Simulation summary

Compound; Space group; Method; Cell volume per atom [Å³ per atom]
AgSn₂Se₃; #71; r2SCAN; 24
Ba₆Sr₅Mg; #71; r2SCAN; 58
ScRu₂Sb; #225; r2SCAN; 16
Y3Mg3Rh2Zn; P-62m; r2SCAN; 21